First-principles data

## MnPt3, (111) film, about 9 Å thick, with Mo for the outermost Mn
DFT-PBE results
net magnetic moment μ: 0.62 μB/atom

## Si7Sb (space group R-3m, #166), large pair separation
GFN1-xTB (tight binding) results
calculated occupied-unoccupied gap: 0.000 eV

## FeB-type hafnium monosilicide(001) slab, thickness t = 5.2 Å
DFT-PBEsol results
specific surface energy: 2.55 J/m²

## CrFeTe2(11-20) slab (space group P-3m1, #164), thickness t = 4.0 Å
DFT (LDA) results
calculated Eg: 0.00 eV

## α-magnesium dihydride(100) slab, thickness t = 13.5 Å
PBE+D3 results
electron affinity χ: 2.72 eV

## WMoSe2Te2 (space group P-6m2, #187), neutral selenium-on-tungsten antisite defect (Se_{W}), supercell of 24 atoms
rev-vdW-DF2 results
average outward movement of the atoms coordinating the defect site: 0.217 Å
max. displacement of host atoms: 0.594 Å

## Ti4CrMoN6 (space group C2/m)
DFT (LDA) results
remark: doubtful: it includes the strain energy of another functional's geometry
formation energy referenced to the Immm phases of Ti2CrN3 and Ti2MoN3: 7.118 meV/atom

## rock-salt vanadium(IV) carbide(001) slab, thickness t = 14.6 Å
DFT-PBE results
⟨dNN⟩: 2.025 Å
slab thickness between the outermost nuclei: 12.58 Å
separation of the closest pair of atoms: 1.929 Å

## Sn3S4Se2 (space group Cm, #8), nanosheet, 2L
PBE+D3(BJ) results
⟨dNN⟩: 2.614 Å
distance between the outermost atomic planes: 9.031 Å
mean interlayer distance: 5.907 Å

## InGaNSb (space group P3m1, #156)
PBE+D4 results
remark: doubtful
mean carrier speed at the Fermi energy: 3.890 10⁵ m/s

## Nb3V(100) slab (space group Pmma, #51), thickness t = 6.4 Å
DFT-PBEsol results
specific surface energy: 2.74 J/m²

## anti-NiAs-type niobium(III) nitride(10-10) slab, thickness t = 7.8 Å
DFT-PBE results
⟨dNN⟩: 2.156 Å
slab thickness between the outermost nuclei: 6.447 Å
separation of the closest pair of atoms: 2.127 Å

## Lu4S5O (space group C2, #5)
DFT-r2SCAN results
directionally averaged hole effective mass (harmonic mean): 0.994 mₑ
highest phonon frequency at q = 0 for the cell used in the calculation: 413.3 cm⁻¹
formation energy referenced to the R-3c phases of Lu2S3 and Lu2O3: 80.06 meV/atom

## Co3Tc (space group Pm-3m)
WC results
density of states within about 0.4 eV of the Fermi energy: 1.480 states/eV per atom
spin polarization near the Fermi level: 10.72 %
maximum site-projected spin moment: 0.388 Bohr magnetons
alloy formation energy referenced to the Fm-3m phases of technetium and cobalt: 79.22 meV/atom

## InGa3AlP5 (space group R3m)
DFT-PBEsol results
calculated smallest direct gap: 1.097 eV

## GaAlP2 (space group P3m1, #156), aluminum-site lead (Pb_{Al}) (site 2 of 3), on 1 of 9 sublattice sites
DFT-PBEsol results
remark: doubtful
net spin magnetic moment per cell: 0.246 Bohr magnetons
maximum site-projected spin moment: 0.027 Bohr magnetons

## gamma-caesium lead iodide(010) slab, thickness t = 7.3 Å
DFT-PBE results
specific surface energy: 0.14 J/m²

## CoNiGeSi3 (space group R3m, #160)
DFT-r2SCAN results
calculated Eg: 0.00 eV

## Fe2Ni2B3 (space group C2/c, #15)
DFT (LDA) results
remark: doubtful: the average over energy may be far from the value at the Fermi level itself, and can even change the other way
density of states within about 0.4 eV of the Fermi energy: 0.713 states/eV per atom

## metallic silver
DFT-PBEsol results
bulk elastic modulus: 121 GPa
experiment: bulk modulus = 103.6 GPa (single crystal, from (C11+2C12)/3, ultrasonic)

## B2 BeNi(110) slab, thickness t = 11.0 Å
DFT-PBEsol results
density of states within about 0.2 eV of the Fermi energy: 0.411 states/eV per atom

## LiBC5(010) slab (space group Amm2, #38), thickness t = 11.5 Å
PBEsol+D3 results
remark: doubtful: it includes the strain energy of another functional's geometry
specific surface energy: 3.79 J/m²

## In5GaN6 (space group P3m1, #156), neutral interstitial hydrogen atom (H_{i}), supercell of 36 atoms
DFT-r2SCAN results
calculated occupied-unoccupied gap: 0.000 eV

## ScInGa2O6 (space group P-3m1), Ge substituting for Ga, 1 in 6
DFT-PBEsol results
a-axis length: 3.328 Å
lattice parameter c: 11.85 Å
⟨d⟩ from the doped site to its 5 NNs: 1.876 Å
relative change in volume per atom: 1.028 %

## TaMoN2 (space group P-3m1), neutral Mo vacancy, 36-atom cell
DFT-PBEsol results
average outward movement of the atoms coordinating the defect site: 0.059 Å
max. displacement of host atoms: 0.154 Å

## HfZrMo4 (space group F-43m, #216)
RPBE results
density of states within about 0.4 eV of the Fermi energy: 0.619 states/eV per atom

## HfSiC2 (space group P3m1, #156), neutral silicon vacancy (V_{Si}) (site 2 of 3), supercell of 36 atoms
DFT-PBEsol results
net spin magnetic moment per cell: 0.043 Bohr magnetons
maximum site-projected spin moment: 0.004 Bohr magnetons

## TiCoCu2 (space group Pmmm), (110) surface, 8.7 Å film
MACE-MPA-0 (machine-learned potential) results
specific surface energy: 1.43 J/m²

## Y2GeSiO7 (space group Cm, #8), oxygen-site chlorine (Cl_{O}) (site 5 of 5), on 1 of 21 sublattice sites
DFT (LDA) results
net spin magnetic moment per cell: 1 Bohr magnetons
maximum site-projected spin moment: 0.509 Bohr magnetons

## TaWMo (space group I4mm, #107), tantalum-site zirconium (Zr_{Ta}), on 1 of 9 sublattice sites
DFT (LDA) results
density of states within about 0.4 eV of the Fermi energy: 0.498 states/eV per atom

## Zr2CS MAX phase (space group P63/mmc)
DFT-r2SCAN results
density of states within about 0.2 eV of the Fermi energy: 0.190 states/eV per atom

## NaLiMn2S4 (space group Pmm2, #25), sulfur-site arsenic (As_{S}) (site 1 of 4), x_As = 12.5%
DFT-PBE results
remark: not the ground state
density of states within about 0.4 eV of the Fermi energy: 0.267 states/eV per atom
spin polarization near the Fermi level: 50.00 %
net spin magnetic moment per cell: 15 Bohr magnetons
maximum site-projected spin moment: 3.578 Bohr magnetons